| crystal | symmetry | case | functional | remark | result |
|---|---|---|---|---|---|
| AgInSTe | I212121 | point defect Al_In, 1 in 8 | HSE | doubtful: it includes the strain energy of another functional's geometry | substitutional energy -0.79 eV |
| CsPSSe2 | Immm | - | LDA | - | hole effective mass (harmonic mean over directions) 0.995 m0 |